{"compound": "Al3InP4", "space_group": "P-43m, No. 215", "system": "nickel atom occupying an aluminum lattice site (Ni_{Al}), an ordered alloy", "method": "r2SCAN", "Ni site-projected magnetic moment inside the PAW augmentation sphere, defect charge -1 [Bohr magnetons]": 1.22, "Ni site-projected magnetic moment inside the PAW augmentation sphere, defect charge -2 [Bohr magnetons]": 0.72}